Simulation summary

Calculations on three-step thermal ALD of Ni on the Ni(111) surface with sequential Ni(CO)$_{4}$, HI and H$_{2}$ exposures (doses: 10 Pa for 2 s then 100 Pa for 10 s then 100 Pa for 10 s, with 5 s purges) with a mean-field microkinetic model on optB88-vdW//rev-vdW-DF2 (worse than guessing on published processes) (remark: this model missed its lab check; the model has no sink for the precursor's carbon, so any that stays limits growth; unlimited, CVD-like growth from an endless supply of gas, with solid C favoured) yield a net Ni growth per cycle at 200 °C of 5400 atoms/nm².
With a mean-field microkinetic model on optB88-vdW//rev-vdW-DF2 (worse than guessing on published processes), we obtain for thermal atomic layer deposition of NiSi on the mixed Ni/Si-terminated (010) surface of NiSi, indexed with b < a < c, using alternating NiCl$_{2}$(tmeda) and Si$_{3}$H$_{8}$ pulses, NiCl$_{2}$(tmeda) first (doses: 10 Pa for 2 s then 100 Pa for 10 s, with 5 s purges, tmeda: tetramethylethylenediamine) (remark: this model missed its lab check; growth from the precursor alone may be false; the model has no sink for the precursor's carbon, so any that stays limits growth; some by-products' volatility is assumed; saturation is unsure, as dense layers rebuild the surface; self-limited growth, off the film's composition; the amount may depend on the film's assumed reach) a net Ni growth per cycle at 100 °C of 19 atoms/nm², a net Si growth per cycle at 100 °C of 35 atoms/nm², a net Ni growth per cycle at 200 °C of 13 atoms/nm², a net Si growth per cycle at 200 °C of 26 atoms/nm², a net Ni growth per cycle at 400 °C of 27 atoms/nm² and a net Si growth per cycle at 400 °C of 54 atoms/nm².